We ran r²SCAN+rVV10//rev-vdW-DF2 on the reaction CH3C(CH2)CH3* → CH3C(CH2)CH2* + H* on Al/Sc-terminated Al3Sc(111) (remark: the same calculation in rev-vdW-DF2 missed its lab check) and found that its intrinsic activation energy of the surface step, from the adsorbed reactant is 0.52 eV and its transition-state energy referenced to the vapor-phase reactant is -0.16 eV.

When the reaction Ru(CH3)Cp(CO)2* → Ru(CH3)Cp(CO)* + CO* on Ru(0001) is calculated with rev-vdW-DF2 (remark: this method missed its lab check; the saddle has no imaginary mode on a rigid slab; it probably has a faster way to split), the intrinsic activation energy of the surface step, from the adsorbed reactant is 0.19 eV and the transition-state energy referenced to the vapor-phase reactant is -2.64 eV.

We ran r²SCAN+rVV10//rev-vdW-DF2 on the reaction AlH2(CH3)* → AlH2* + CH3* on Al-terminated Al3Ti(110) (remark: the same calculation in rev-vdW-DF2 missed its lab check; the top lies below the separated reactants or products) and found that its intrinsic activation energy of the surface step, from the adsorbed reactant is 0.57 eV and its transition-state energy referenced to the vapor-phase reactant is -1.64 eV.

When the reaction MoO(C2H4)Cl3* → MoOCl3* + C2H4* on Mo(110) is calculated with RPBE//rev-vdW-DF2 (remark: only an estimate, as no saddle converged), the intrinsic activation energy of the surface step, from the adsorbed reactant is 0.99 eV.